First-principles data

- reaction of adsorbed IrCl(CO)3 with adsorbed Al to give adsorbed Ir(CO)3 and adsorbed AlCl on Ir(111) pre-covered with 11.6 Al atoms per nm², 1.03 nm² cell: harmonic transition-state theory on r2SCAN+rVV10//rev-vdW-DF2 (remark: the same calculation in rev-vdW-DF2 missed its lab check on clean surfaces' barriers; the surface itself rearranges; an adsorbed state may be short-lived; it may split as it lands; the layer rearranges into a higher form than its reference, and a lower one may exist; the barrier may be too high, as the path starts above the reactants' lowest state; the search may have missed a lower arrangement of the layer; the path may rise further; only an estimate, as no saddle converged; may be too fast, as any rise to the separated fragments isn't counted) log10 of the forward rate constant in s⁻¹ (200 °C, per site at unit coverages) -9.4, log10 of the forward rate constant in s⁻¹ (300 °C, per site at unit coverages) -5.6, log10 of the forward rate constant in s⁻¹ (400 °C, per site at unit coverages) -2.8
- reaction Ru(CH2CHCHCH2)(PhEt)* → Ru(CH2CHCHCH2)* + PhEt* on Ru(10-15) precovered with 11.8 H per nm², 1.69 nm² cell, PhEt: ethylbenzene: harmonic transition-state theory on r2SCAN+rVV10//rev-vdW-DF2 (remark: the same calculation in rev-vdW-DF2 missed its lab check on clean surfaces' barriers; an adsorbate's ring lies on the surface, and has nearly left its metal; may be too fast, as any rise to the separated fragments isn't counted) log10 of the forward rate constant in s⁻¹ (200 °C) 11.0, log10 of the forward rate constant in s⁻¹ (300 °C) 11.4, log10 of the forward rate constant in s⁻¹ (400 °C) 11.7
- loss of one I atom from adsorbed MoO2I2 to the Mo(321) surface, leaving MoO2I* and I*, at an aluminum precoverage of 5.4 atoms per nm², 1.11 nm² cell: harmonic transition-state theory on RPBE//rev-vdW-DF2 (remark: it may split as it lands; may be too fast, as any rise to the separated fragments isn't counted) log10 of the forward rate constant in s⁻¹ (200 °C) 9.3, log10 of the forward rate constant in s⁻¹ (300 °C) 9.9, log10 of the forward rate constant in s⁻¹ (400 °C) 10.3
- the reaction Hf(CpH)(NH2)CpCl* → Hf(CpH)(NH2)(Cp)* + Cl* on Hf/N-terminated HfN(100): harmonic transition-state theory on r2SCAN+rVV10//rev-vdW-DF2 (remark: the same calculation in rev-vdW-DF2 missed its lab check on barriers) log10 of the forward rate constant in s⁻¹ (200 °C) 9.8, log10 of the forward rate constant in s⁻¹ (300 °C) 10.3, log10 of the forward rate constant in s⁻¹ (400 °C) 10.8, log10 of the backward rate constant in s⁻¹ (300 °C, per site at unit coverages) 9.2
- elementary step Al(CH3)2ClF* + RuF4* → Ru(CH3)F4* + Al(CH3)ClF* on Al/Ru-terminated RuAl(110): harmonic transition-state theory on r2SCAN+rVV10//rev-vdW-DF2 (remark: the same calculation in rev-vdW-DF2 missed its lab check on barriers; an adsorbate has partly split; the energy of spin polarization is rev-vdW-DF2's; only an estimate, as no saddle converged; the slab's lower magnetic state isn't used; further bonds break past the saddle) log10 of the forward rate constant in s⁻¹ (200 °C, per site at unit coverages) 2.0, log10 of the forward rate constant in s⁻¹ (300 °C, per site at unit coverages) 4.0, log10 of the forward rate constant in s⁻¹ (400 °C, per site at unit coverages) 5.5
- breakdown of RhCl(CO)2* into RhCl(CO)* and CO* on an Rh(211) surface carrying a preadsorbed Cl layer of 5.6 atoms per nm², 1.07 nm² cell: harmonic transition-state theory on r2SCAN+rVV10//rev-vdW-DF2 (remark: the same calculation in rev-vdW-DF2 missed its lab check on clean surfaces' barriers; the layer rearranges into a higher form than its reference, and a lower one may exist; the slab's lower magnetic state isn't used; may be too fast, as any rise to the separated fragments isn't counted) log10 of the forward rate constant in s⁻¹ (200 °C) 9.1, log10 of the forward rate constant in s⁻¹ (300 °C) 9.7, log10 of the forward rate constant in s⁻¹ (400 °C) 10.1
- the reaction SiHCl* → SiH* + Cl* on Si/Ti-terminated Ti5Si3(0001): harmonic transition-state theory on rev-vdW-DF2 (remark: this method missed its lab check on barriers; the program warned about an electronic state; no saddle, and the path may rise further) log10 of the forward rate constant in s⁻¹ (200 °C) 11.4, log10 of the forward rate constant in s⁻¹ (300 °C) 11.6, log10 of the forward rate constant in s⁻¹ (400 °C) 11.8, log10 of the backward rate constant in s⁻¹ (300 °C, per site at unit coverages) 2.0
- reaction Cu(CH3)* + H* → Cu* + CH4* on Al/Cu-terminated θ-CuAl2(101): harmonic transition-state theory on r2SCAN+rVV10//rev-vdW-DF2 (remark: the same calculation in rev-vdW-DF2 missed its lab check on barriers) log10 of the forward rate constant in s⁻¹ (200 °C, per site at unit coverages) -1.0, log10 of the forward rate constant in s⁻¹ (300 °C, per site at unit coverages) 1.6, log10 of the forward rate constant in s⁻¹ (400 °C, per site at unit coverages) 3.4, log10 of the backward rate constant in s⁻¹ (300 °C, per site at unit coverages) -1.4
- reaction Si2Cl6* → SiCl2SiCl3* + Cl* on Si-terminated CoSi2(111) precovered with 2.7 (EtCp) per nm², 1.49 nm² cell: harmonic transition-state theory on rev-vdW-DF2 (remark: this method missed its lab check on clean surfaces' barriers; the barrier may be too high, as the path starts above the reactants' lowest state; the layer rearranges into a higher form than its reference, and a lower one may exist; the barrier may be too low, as DFT didn't follow the whole path; may be too fast, as any rise to the separated fragments isn't counted) log10 of the forward rate constant in s⁻¹ (200 °C) -4.9, log10 of the forward rate constant in s⁻¹ (300 °C) -1.7, log10 of the forward rate constant in s⁻¹ (400 °C) 0.6, log10 of the reaction probability per collision from the gas (300 °C, if the layer doesn't block it) -15.3
- the reaction SiICH3* → CH3* + SiI* on Si-terminated C49-TiSi2(021) (axes a < c < b): harmonic transition-state theory on RPBE//rev-vdW-DF2 log10 of the forward rate constant in s⁻¹ (200 °C) -1.1, log10 of the forward rate constant in s⁻¹ (300 °C) 1.3, log10 of the forward rate constant in s⁻¹ (400 °C) 3.0, log10 of the backward rate constant in s⁻¹ (300 °C, per site at unit coverages) -1.7
- reaction Ni(iPr-amd)2* → Ni(iPr-amd)* + iPr-amd* on Al/Ni-terminated NiAl(110) precovered with 1.8 CH3CH(CH2)CH3 per nm², 1.64 nm² cell, iPr-amd: N,N'-diisopropylacetamidinate: harmonic transition-state theory on r2SCAN+rVV10//rev-vdW-DF2 (remark: the same calculation in rev-vdW-DF2 missed its lab check on clean surfaces' barriers; the barrier may be far too high, as the path may not begin at the reactant's lowest pose; the surface itself rearranges; the layer rearranges into a higher form than its reference, and a lower one may exist; may be too fast, as any rise to the separated fragments isn't counted) log10 of the forward rate constant in s⁻¹ (200 °C) -3.5, log10 of the forward rate constant in s⁻¹ (300 °C) -0.7, log10 of the forward rate constant in s⁻¹ (400 °C) 1.3
- the reaction AlH(iPr-amd)* → AlH* + iPr-amd* on Al-terminated Ni2Al3(10-11), iPr-amd: N,N'-diisopropylacetamidinate: harmonic transition-state theory on r2SCAN+rVV10//rev-vdW-DF2 (remark: the same calculation in rev-vdW-DF2 missed its lab check on barriers) log10 of the forward rate constant in s⁻¹ (200 °C) -2.1, log10 of the forward rate constant in s⁻¹ (300 °C) 0.6, log10 of the forward rate constant in s⁻¹ (400 °C) 2.5, log10 of the backward rate constant in s⁻¹ (300 °C, per site at unit coverages) -1.9